Computed values

hexagonal Li3N (P6/mmm, #191)
functional: HSE06
onset of strong absorption (10 per μm): 2.840 eV
reflectance at 589 nm: 16.41 %
refractive index at 589 nm: 2.362
extinction coefficient at 589 nm: 0.001
refractive index at 193 nm: 0.959
extinction coefficient at 193 nm: 0.640
measured: refractive index = 2.12 (at 589 nm)

MgCd6S7 (R3m), +1.5% biaxial strain in the (0001) plane, other dimensions held
functional: PBEsol
calculated band gap: 1.17 eV

La2Ni3MnSn4 (P-4m2)
functional: PET-OMat-S (machine-learned potential)
remark: not the ground state
volume: 21.2 Å³ per atom

cubic NiBr2 (Pa-3, #205)
functional: HSE06
remark: not the ground state; doubtful
density of states within about 0.4 eV of the Fermi level: 0.661 states/eV per atom

tetragonal SnLa3N2 (I4/mmm, #139), cell parameters taken from La3SnO2
functional: HSE12
calculated band gap: 0.00 eV

cubic SnW3 (Pm-3n, #223)
functional: r2SCAN
bulk modulus: 260 GPa

monoclinic TaHfTeSSe2 (Pm, #6), (001) plane strained biaxially by +2.4%
functional: r2SCAN+rVV10+SOC
calculated band gap: 0.00 eV

AlAg3 (Pm-3m)
functional: PET-OMat-S (machine-learned potential)
energy of formation: -0.06 eV per atom